* Ho6Bi2ON (Fm-3m): r2SCAN (remark: 4f levels left out) computed band gap 0.00 eV
* RbCrBr3 (Pm-3m): r2SCAN+rVV10 volume 28.7 Å³ per atom
* NaFePdF6 (R3): r2SCAN+rVV10 magnetic moment 0.33 μB per atom
* NiMn2Cr2Se6 (R-3): r2SCAN computed band gap 0.23 eV
* Li2MnVF6 (R3): r2SCAN+U formation energy -3.04 eV per atom
* La2Y4Os9Al3 (R-3m): r2SCAN largest atomic moment 0.57 μB, magnetisation 0.15 T, size of the spin polarisation at Fermi level 30 %, lead of parallel spins over the best other order 3 meV per magnetic atom
* GaOI (Pca21): r2SCAN+D4 volume 24.1 Å³ per atom
* Cs2NaCrBr6 (Fm-3m): PBE magnetic moment 0.00 μB per atom
* ScMgAlC2 (P3m1): r2SCAN shear modulus 93.9 GPa, Young's modulus 216 GPa
* CoF4 (I41md): r2SCAN+U volume 10.9 Å³ per atom
* W2HI5 (Amm2): r2SCAN+U+rVV10 magnetic moment 0.00 μB per atom
* RhAcN (P4/mmm): r2SCAN volume 19.6 Å³ per atom
* CoMnFe4O8 (F-43m), transition: Curie: r2SCAN+U fit to orders mean-field Curie temperature by the fit to orders 608 K
* NiFe2O4 (P4122): r2SCAN+U formation energy -1.60 eV per atom; vs experimental value: NiFe2O4 (trevorite, Fd-3m): formation enthalpy -1070.5 kJ/mol (298 K)
* MgTiVO4 (P4122): r2SCAN+rVV10 formation energy -3.03 eV per atom
* Li2NbH7 (P1): r2SCAN density 2.26 g/cm³, energy above competing phases -30 meV/atom, cohesive energy 2.89 eV/atom
* Li4AgI5 (I-4): the Bethe-Salpeter equation (on r2SCAN's bands) binding energy of the lowest singlet exciton by the Bethe-Salpeter equation 0.743 eV, height of the first bright exciton above the lowest singlet 0.000 meV, separation of the lowest singlet from the first that isn't dark 0.000 meV, total oscillator strength of the first bright exciton 4.55 per nm³, best-polarised oscillator strength of the first bright exciton 6.8 per nm³, height of the lowest singlet exciton above the lowest triplet 474.7 meV
* beta1-Ni3Si: r2SCAN density 8.15 g/cm³, energy above competing phases -19 meV/atom, cohesive energy 5.09 eV/atom, states at Fermi level 0.51 per eV per atom; vs experimental value: density 7.91 g/cm³ (X-ray)
* ZrOsInGa4 (P4/mmm): r2SCAN density 8.91 g/cm³, cohesive energy 4.27 eV/atom, states at Fermi level 0.34 per eV per atom
* VO(OH) (P212121): r2SCAN+rVV10 magnetic moment 0.50 μB per atom
* NaLaGe (P-62m): r2SCAN bulk modulus 47 GPa
* Cs2ZnSiS4 (C2): PBEsol, quasi-harmonic to first order mean linear thermal expansion at 300 K by PBEsol 39.4 10⁻⁶/K, mean Grüneisen parameter at 300 K by PBEsol 1.36
* MgMn3C4 (P-43m): r2SCAN magnetic moment 0.80 μB per atom
* V3SiN (Cmcm): r2SCAN bulk modulus 237 GPa
* MgMn6Ga2Ge4 (P6/mmm): r2SCAN density 6.63 g/cm³, energy above competing phases 75 meV/atom, cohesive energy 3.39 eV/atom, states at Fermi level 0.41 per eV per atom
* Rh2Te (Pnma): r2SCAN volume 16.9 Å³ per atom
* CaMn3Si4O12 (Im-3): r2SCAN+U volume 8.8 Å³ per atom
* Be2B2O5 (C2/c): r2SCAN formation energy -2.71 eV per atom
* LaIrSi2 (Cmcm): r2SCAN volume 19.5 Å³ per atom
* MnNi3Be2 (P4/mmm): r2SCAN magnetic moment 0.00 μB per atom
* Na2Gd2HgO5 (P21/m): r2SCAN magnetic moment 0.00 μB per atom
* cinnabar HgTe (P3121): r2SCAN+D4 formation energy -0.16 eV per atom; vs experimental value: HgTe (F-43m): formation enthalpy -33.89 kJ/mol